{"formula": "rhombohedral Ti5Al2N3", "sg": "R-3m, No. 166", "xc": "r²SCAN", "density [g/cm³]": 4.51, "energy above competing phases [meV/atom]": 9, "cohesive energy [eV/atom]": 5.92, "states at Fermi level [per eV per atom]": 0.53}
{"formula": "monoclinic AlNaGe3O8", "sg": "Cm, No. 8", "xc": "r²SCAN", "density [g/cm³]": 4.92, "energy above competing phases [meV/atom]": 12, "cohesive energy [eV/atom]": 5.14}